First-principles data

Crystal  Symmetry  Case  Functional  Electron conductivity effective mass m*_c (n = 10²⁰ cm⁻³, T = 300 K) [m_e]  Maximum n-type power factor at room temperature (τ = 10 fs) [μW/(cm K²)]  Doping-optimised n-type power factor along the most favourable axis at room temperature for a 10 fs scattering time [μW/(cm K²)]  p-type conductivity mass at room temperature and a doping level of 10²⁰ cm⁻³ [m_e]  Power factor S²σ at optimal hole doping at room temperature for a relaxation time of 10 fs [μW/(cm K²)]  Best-axis power factor S²σ at optimal hole doping at room temperature for a relaxation time of 10 fs [μW/(cm K²)]
ZrAuIn  F-43m  temperature: 300, doping: 20  r²SCAN with spin-orbit coupling  0.46  11.1  11.1  1.41  10.0  10.0
half-Heusler TiPdSn  F-43m  temperature: 300, doping: 20  r²SCAN with spin-orbit coupling  1.07  13.4  13.4  1.51  16.5  16.5
RhAs2 (rhodium diarsenide)  P21/c  temperature: 300, doping: 20  r²SCAN with spin-orbit coupling  0.55  41.0  56.7  0.47  20.7  23.9